DFT results

We ran r²SCAN on interstitial N in rock-salt CdS (Fm-3m) (remark: may include the filling of a band) and found that its binding energy of one added N atom is -2.75 eV.
We ran r²SCAN on interstitial N in Sn2GeSi (I-42d) (remark: may include the filling of a band) and found that its binding energy of one added N atom is -1.36 eV.
We ran r²SCAN on N in an interstitial position in TiW3 (Fm-3m, No. 225) and found that its binding energy of one added N atom is 1.32 eV, its volume that one added N atom takes up is 6.6 Å³ and its change of the cell's net moment with one N atom added is 0.00 μB.
We ran r²SCAN on N in an interstitial position in C4HfZr5 (C2/m, No. 12) and found that its binding energy of one added N atom is 4.69 eV, its volume that one added N atom takes up is -1.7 Å³ and its change of the cell's net moment with one N atom added is 0.00 μB.